Computed values

- CaPdSb [Pnma]: DFT (r2SCAN) width of the hyperbolic range of photon energy 0.00 eV, chroma C* 9, lightness L* 64, redness a* -5, yellowness b* -8, least plasma energy over polarisations 3.05 eV
- YMgAg [P6̄2m, #189]: DFT (r2SCAN) width of the hyperbolic range of photon energy 0.00 eV, chroma C* 7, lightness L* 85, redness a* 1, yellowness b* 7, least plasma energy over polarisations 3.27 eV